formula  space group  theory  net spin moment [μB per atom]
Rb4TeBr2  R-3m  r²SCAN  0.00